DFT results

tetragonal (P42/nmc) Hf0.5Zr0.5O2:Be with Be at a cation-site fraction of 3.12% and compensating V_O at an O-site fraction of 1.56%, film constrained in plane to the (001) net of the polar phase, biaxially strained by +2%, own lowest-energy orientation, alloy modeled by one Zr16Hf15BeO63 SQS by DFT-r2SCAN (remark: not checked against measurements; the tetragonal cell is distorted, and is tetragonal only on average) -> calculated energy gap (counting any defect levels) 4.59 eV
Er-substituted GaN in the layered hexagonal phase, kept flat, with Er at 4.17% cation-site occupancy, zero stress, one Ga46Er2N48 special quasirandom structure (SQS) by r2SCAN+rVV10 (remark: the same calculation in HSE06 missed its lab check; 4f levels left out) -> calculated energy gap (counting any defect levels) 1.83 eV
3-layer WS2 slab with the stacking sequence AbA BcB AbA, stacking order: bottom → top, anions: uppercase by optB86b-vdW (remark: not checked against measurements) -> calculated energy gap 1.25 eV
wurtzite Ga0.75Sc0.25N:O with 12.5% anion-site substitution and 4.17% of cation sites vacant for charge compensation, stress-free, one Ga34Sc12N42O6 SQS, homogeneous ferroelectric reversal along the path through the layered-hexagonal nonpolar reference by HSE06 on r2SCAN+rVV10 geometries -> calculated energy gap (at the transition state) 2.91 eV
tetragonal (P42/nmc) ZrO2:Ca with Ca at a cation-site fraction of 3.12% and compensating V_O at an O-site fraction of 1.56%, film constrained in plane to the (001) net of the polar phase, biaxially strained by +1%, own lowest-energy orientation, alloy modeled by one Zr31CaO63 SQS by DFT (LDA) (remark: not checked against measurements) -> calculated energy gap (counting any defect levels) 3.84 eV
Pca2₁ Hf0.5Zr0.5O2 with In on 3.12% and Ta on 3.12% of the cation sites, zero stress, one Hf15Zr15InTaO64 SQS supercell, best unconstrained minimum-energy path found for switching 32 f.u. by HSE06 on r2SCAN+rVV10 geometries -> calculated energy gap (at the transition state) 5.58 eV
wurtzite GaN co-doped with Zn (8.33% of cation sites) and Zr (8.33% of cation sites), (0001) film, 0% biaxial strain, one Ga40Zn4Zr4N48 SQS by HSE06 on r2SCAN+rVV10 geometries (remark: this method missed its lab check) -> calculated energy gap (counting any defect levels) 2.92 eV
bulk tetragonal (P42/nmc) HfO2, clamped to the polar phase's lattice in its (100) plane, pseudocubic indices, fourfold axis in the plane along the polar phase's long axis by TASK on r2SCAN+rVV10 geometries (remark: not checked against measurements) -> calculated energy gap 6.04 eV
gallium-doped wurtzite Al0.67Sc0.33N (8.33% of cation sites), (0001) thin film, -2% epitaxial strain, one Al28Sc16Ga4N48 SQS supercell, lowest unconstrained path found for ferroelectric switching of 48 f.u. by HSE06 on r2SCAN+rVV10 geometries -> calculated energy gap (at the transition state) 4.38 eV
a (101) superlattice of rutile TiO2 and SiO2, 1 and 3 cation planes in turn, stress-free, space group P21 by DFT (LDA) (remark: not checked against measurements) -> calculated energy gap 1.56 eV
monoclinic P21/c Hf0.5Zr0.5O2 with 3.12% cation-site Co doping and 1.56% of O sites vacant for charge compensation, zero stress, one Zr16Hf15CoO63 special quasirandom structure (SQS) by DFT-r2SCAN (remark: not checked against measurements) -> calculated energy gap (counting any defect levels) 2.26 eV
monoclinic (P21/c) ZrO2 with In on 12.5% of the cation sites and Ta on 12.5% of the cation sites, stress-free, one quasi-random Zr24In4Ta4O64 cell by r2SCAN+rVV10 (remark: not checked against measurements) -> calculated energy gap (counting any defect levels) 3.83 eV
Hf0.5Zr0.5O2 (monoclinic, P21/c), film constrained in plane to the (011) net of the polar phase, biaxially strained by 0%, own lowest-energy orientation, alloy modeled by one Hf16Zr16O64 SQS by HSE06 on r2SCAN+rVV10 geometries (remark: not checked against measurements) -> calculated energy gap 5.65 eV
wurtzite GaN with a Sc cation site fraction of 50% and every dopant column along c fully occupied, stress: 0, cell: Ga24Sc24N48, polarization switching: homogeneous, path: via layered hexagonal by HSE06 on r2SCAN+rVV10 geometries -> calculated energy gap (at the transition state) 2.54 eV
Ge-doped polar orthorhombic ZrO2 (Pca2₁) with Ge on 6.25% of cation sites, film constrained in plane to the (111) net of the polar phase, biaxially strained by -2%, own lowest-energy orientation, alloy modeled by one Zr30Ge2O64 SQS by HSE06 on r2SCAN+rVV10 geometries (remark: not checked against measurements) -> calculated energy gap (counting any defect levels) 5.45 eV
yttrium-doped wurtzite GaN (16.7% of cation sites), (0001) film, -3% biaxial strain, one Ga40Y8N48 SQS by HSE06 on r2SCAN+rVV10 geometries (remark: this method missed its lab check) -> calculated energy gap (counting any defect levels) 3.27 eV
tetragonal (P42/nmc) ZrO2 co-doped with 3.12 at.% Ga and 3.12 at.% Ta (cation basis), zero stress, one Zr30GaTaO64 special quasirandom structure (SQS) by DFT-PBEsol (remark: not checked against measurements) -> calculated energy gap (counting any defect levels) 3.87 eV
polar orthorhombic (Pca21) ZrO2 with Y on 12.5% of the cation sites and Mo on 6.25% of the cation sites, stress-free, one quasi-random Zr26Y4Mo2O64 cell, uniform polarization reversal through the tetragonal structure by HSE06 on r2SCAN+rVV10 geometries -> calculated energy gap (at the transition state) 3.25 eV
tetragonal (P42/nmc) Hf0.5Zr0.5O2:Y with Y at a cation-site fraction of 6.25% and compensating V_O at an O-site fraction of 1.56%, film constrained in plane to the (111) net of the polar phase, biaxially strained by -2%, own lowest-energy orientation, alloy modeled by one Hf15Zr15Y2O63 SQS by HSE06 on r2SCAN+rVV10 geometries (remark: not checked against measurements; the tetragonal cell is distorted, and is tetragonal only on average) -> calculated energy gap (counting any defect levels) 5.82 eV
wurtzite Al0.67Sc0.33N with Ti on 8.33% of the cation sites and C on 8.33% of the anion sites, stress-free, one quasi-random Al28Sc16Ti4C4N44 cell by DFT-HSE06 (remark: this method missed its lab check) -> calculated energy gap (counting any defect levels) 3.43 eV
polar o-ZrO2 with 6.25% of the cations replaced by Sc and 1.56% of the O sites left vacant as compensation, (111) film, -1% biaxial strain, one Zr30Sc2O63 SQS by DFT-PBEsol (remark: not checked against measurements) -> calculated energy gap (counting any defect levels) 3.39 eV
wurtzite AlN with Ca on 25% of the cation sites and Hf on 25% of the cation sites, stress-free, one quasi-random Al24Ca12Hf12N48 cell by DFT (LDA) (remark: the same calculation in HSE06 missed its lab check) -> calculated energy gap (counting any defect levels) 1.53 eV
polar orthorhombic (Pca21) Hf0.5Zr0.5O2 with Ce on 12.5% of the cation sites, (001) film at 0% biaxial strain, one quasi-random Hf14Zr14Ce4O64 cell by HSE06 on r2SCAN+rVV10 geometries (remark: not checked against measurements) -> calculated energy gap (counting any defect levels) 3.88 eV
180° domain wall on the (010) plane of Pca2_1 ZrO2, with the tetragonal pattern reversed and the polar layers shifted by half a cell by r2SCAN+rVV10 (remark: not checked against measurements) -> calculated energy gap (of a single domain, on the supercell's k-mesh) 4.41 eV, calculated energy gap (with the walls, on the supercell's k-mesh) 3.91 eV, ΔE_VBM relative to a single domain 0.37 eV, conduction band minimum relative to that of a single domain -0.12 eV